Calculated properties

Crystal & Space group & System & Theory & Result \\
\hline
monoclinic Ba12FeSi3S20(010) surface & Pm, #6 & top layer 2 Ba, then 2 S, from the bulk band edges & HSE06 & ionization energy 3.75 eV \\
orthorhombic Sc2Ni3Pt3(001) surface & Pmmm, #47 & top layer NiPt, then ScPt and, on the other side, top layer ScPt, then 2 Ni & r2SCAN & average surface energy 2.13 J m⁻²; isotropic part of the mean tensile surface stress 1.6 N/m \\
cubic MgO (magnesium oxide) & Fm-3m, #225 & Ti-Li pair (TiMg–LiMg) & PBE0 & binding energy E_b (positive = bound) for Li_Mg′ + Ti_Mg^{••} → (Li_Mg-Ti_Mg)^{•} 1.00 eV; binding energy E_b (positive = bound) for Li_Mg′ + Ti_Mg^{•} → (Li_Mg-Ti_Mg)^{×} 0.54 eV; binding energy E_b (positive = bound) for Li_Mg′ + Ti_Mg^{×} → (Li_Mg-Ti_Mg)′ 0.08 eV \\
Mn2TiS6 & P-3m1 & (0001) surface, ending in S over Mn, S and S, from the bulk band edges & HSE06 & ionization energy 6.02 eV \\